DFT results

compound; symmetry; system; method; result
In3Ga3S2Te4; Cm; -; rVV10; "calculated maximum gap around the Fermi energy 0.501 eV; calculated gap between the highest occupied and lowest unoccupied levels 0.501 eV"
Ge2Si5C; Cm; Sn substituting for Si (site 4 of 5), 1 in 30; HSE03; D(E) averaged from about 0.4 eV below to about 0.4 eV above EF 0.035 states/eV per atom
HgZnSe2; Pmn21; -; r2SCAN; cell volume per atom 26 Å³/atom
Ni2Fe2Mn; R-3m; (0001)-oriented surface, film thickness 4.0 Å; LDA; "D(E) averaged from about 0.2 eV below to about 0.2 eV above EF 1.490 states/eV per atom; spin polarisation near the Fermi level -80.70 %; largest on-site spin moment 3.315 Bohr magnetons"